Simulation summary

r2SCAN meta-GGA gives the (112) surface of NaPd₂Ag [I4/mmm] a work function of 3.7 eV.
r²SCAN+rVV10 predicts that the (21-30) surface of ScCd₃ [P6₃/mmc] has a work function of 4.2 eV.
r2SCAN meta-GGA gives the (10-12) surface of Ti₅Ga₄ [P6₃/mcm] a work function of 4.0 eV.
r²SCAN+rVV10 predicts that the (0001) surface of KCaPt₆B₂ [P6/mmm] has a work function of 3.1 eV.
GGA-PBEsol gives the (107) surface of Hf2IrN2 [I4/mmm] a work function of 3.9 eV.
r²SCAN+rVV10 predicts that the (10-12) surface of Sc₂SbTe [P6₃/mmc] has a work function of 3.0 eV.
r2SCAN meta-GGA gives the (21-30) surface of CaPd₂Cu₃ [P6/mmm] a work function of 3.7 eV.
r²SCAN+rVV10 gives the (10-10) surface of Y3SiN2 [P63/mmc] a work function of 2.6 eV.
r²SCAN+rVV10 predicts that the (101) surface of Zr₃Ge [P4₂/n] has a work function of 3.6 eV.
r2SCAN meta-GGA gives the (011) surface of NbNi4 [Imma] (no spin) a work function of 4.6 eV.
r²SCAN+rVV10 predicts that the (010) surface of CaTe₃ [Cmcm] has a work function of 5.2 eV.
r2SCAN meta-GGA predicts that the (11-21) surface of NbSn₂ [P6₂22] has a work function of 4.2 eV.